rubidium thorium molybdenum oxide Rb<sub>2</sub>ThMo<sub>3</sub>O<sub>12</sub> (C2/c, #15)
functional: r²SCAN
stiffness coefficient c<sub>44</sub>: 22.6 GPa
stiffness coefficient c<sub>55</sub>: 16.4 GPa
stiffness coefficient c<sub>66</sub>: 20.2 GPa
stiffness coefficient c<sub>15</sub>: -7.9 GPa
stiffness coefficient c<sub>25</sub>: -1.1 GPa
stiffness coefficient c<sub>35</sub>: 2.0 GPa

Ni-Hf-Al compound Ni<sub>2</sub>HfAl (P6<sub>3</sub>/mmc, #194)
functional: r²SCAN
principal EFG component V<sub>zz</sub> at the Ni site: -3.26 ×10²¹ V/m²
EFG asymmetry parameter η at the Ni site: 0.00
Ni quadrupolar coupling constant C<sub>Q</sub> (absolute value): 12.8 MHz
highest nuclear quadrupole resonance frequency of nickel: 6.39 MHz
principal EFG component V<sub>zz</sub> at the Hf site: -17.6 ×10²¹ V/m²
EFG asymmetry parameter η at the Hf site: 0.00

Ti-Ag-Al compound TiAgAl<sub>2</sub> (P4/mmm, #123)
functional: r²SCAN
intraband plasma frequency: 4.40 eV
rms band velocity at the Fermi level: 4.62 ×10⁵ m/s
resistivity–mean free path product (ρλ): 13.0 ×10⁻¹⁶ Ω m²
plasma frequency along the direction where it is lowest: 4.28 eV
maximum plasma frequency: 4.62 eV
figure of merit ρλ along the optimal transport axis: 12.3 ×10⁻¹⁶ Ω m²

TiTa2AlC2 (P63/mmc)
functional: r²SCAN
position of the reflectivity dip: 440 nm
reflectance at the dip: 45 %

F<sub>7</sub>Fr<sub>3</sub>Se (P4/mbm, #127)
functional: r²SCAN
V/N: 22.1 Å³/atom

Ca-Mg-Zn compound CaMg<sub>11</sub>Zn (C2/m, #12)
functional: r²SCAN
hyperbolic bandwidth: 0.00 eV
⟨ε<sub>2</sub>^inter⟩ (800–2500 nm): 64

GaO<sub>6</sub>SbZn<sub>2</sub> (R3, #146)
functional: r²SCAN
E<sub>f</sub>: -1.72 eV/atom

bismuth tantalum oxide Bi<sub>3</sub>TaO<sub>7</sub> (C222<sub>1</sub>, #20)
functional: r²SCAN shifted to the HSE06 gap
refractive index n (λ → ∞): 2.39
optical permittivity ε<sub>opt</sub>: 5.70
real refractive index (589 nm): 2.49
optical anisotropy Δn in the long-wavelength limit: 0.041
Δn(589 nm): 0.045
Abbe number V<sub>d</sub>: 17

C<sub>18</sub>H<sub>14</sub>N<sub>2</sub>O<sub>4</sub> (P-1, #2)
functional: r²SCAN+rVV10
m<sub>e</sub>* (7° from [1−11]): 9.0 m0
m<sub>e</sub>* (19° from [110]): 21 m0
m<sub>e</sub>* (9° from [011]): 35 m0

V3Fe2Pt3 (Immm)
functional: r²SCAN
magnitude of m<sub>s</sub>(Fe) with SOC: 2.94 μ_B
net spin moment with SOC: 3.79 μB per formula unit

As<sub>3</sub>H<sub>2</sub>NaO<sub>9</sub> (P-1, #2)
functional: HSE06
calculated E<sub>g</sub>: 5.05 eV

Rb4Au2SbP (Amm2)
functional: r²SCAN+rVV10
distance between the nearest gold and phosphorus atoms: 2.39 Å
distance between the nearest gold and antimony atoms: 2.66 Å
shortest Rb–Rb distance: 3.46 Å
distance between the nearest rubidium and phosphorus atoms: 3.53 Å

La-Ru-Cu compound La<sub>3</sub>Ru<sub>2</sub>Cu (P4/mmm, #123)
functional: r²SCAN
modulus of rigidity (G): 18.9 GPa
Young modulus: 52.4 GPa
Poisson's ratio (μ): 0.38
mass density: 8.20 g/cm^3
bulk modulus B: 75.8 GPa
universal elastic anisotropy (A<sub>U</sub>): 2.4

Y-Ga-Al compound Y<sub>3</sub>Ga<sub>5</sub>Al<sub>6</sub> (Pmmn, #59)
functional: r²SCAN
average partial charge on yttrium by Bader partitioning: 1.54 e
average partial charge on gallium by Bader partitioning: -1.76 e
average partial charge on aluminum by Bader partitioning: 0.70 e

Ni<sub>4</sub>P<sub>3</sub>S<sub>5</sub> (R3, #146)
functional: r²SCAN
modulus of rigidity (G): 68.1 GPa
Young modulus: 169 GPa
Poisson's ratio (μ): 0.24
mass density: 4.67 g/cm^3
bulk modulus B: 108 GPa
universal elastic anisotropy (A<sub>U</sub>): 0.01

tantalum gallium arsenide Ta<sub>5</sub>Ga<sub>2</sub>As (Fmmm, #69)
functional: r²SCAN
calculated energy gap including spin-orbit interaction: 0.00 eV